## La2C3 [I-43d], -1.6% biaxial strain in the (001) plane
GGA-PBE results
density of states within about 0.4 eV of the Fermi energy: 0.665 states/eV per atom
energy difference ΔE with respect to the unstrained lattice: 5.363 meV/atom
mean biaxial stress (tension positive): -3.173 GPa

## PdCu7In4 [P-3m1], +0.5% uniaxial strain along [11-20]
r²SCAN results
density of states within about 0.4 eV of the Fermi energy: 0.219 states/eV per atom

## NbRu₁₁ [R32]
PBEsol+SOC results
density of states within about 0.4 eV of the Fermi energy: 0.945 states/eV per atom

## C14 ZrMn2 [P63/mmc], no spin
DFT-LDA results
density of states within about 0.4 eV of the Fermi energy: 1.369 states/eV per atom